First-principles data

cubic Ir (Fm-3m), brittle cleavage along a (111) sheet of Ru solutes occupying Ir lattice sites, Ru at the cleaved surface after relaxation, Ru areal density 3.91 nm⁻², i.e. 1 per 4 in-plane primitive cells, uncharged cell, interlayer spacing 2.22 Å at the cut; DFT-r2SCAN (remark: may be of another magnetic state); work function φ (of the face with Ru) 5.4 eV
orthorhombic NiGe (Pnma), (001) facet, MnP-type structure, axes b < a < c, 17.4 Å slab, cut between atomic planes 1.00 Å apart, with Ge outermost on both sides, reconstructed in a cell of 5.31 × 6.91 Å; DFT-r2SCAN; work function φ 4.5 eV
TaN (P-62m), (11-20) surface, ε-phase structure, 15.6 Å slab, relaxed in the 1×1 cell, cut between atomic planes 1.58 Å apart, with N outermost on one side and Ta on the other; DFT-r2SCAN (remark: may depend on the slab's thickness; r2SCAN probably overstates the clean faces' magnetism; the clean faces are a reconstruction, which may need heat to form); work function φ (on the side cut with N outermost) 5.1 eV; work function φ (on the side cut with Ta outermost) 3.9 eV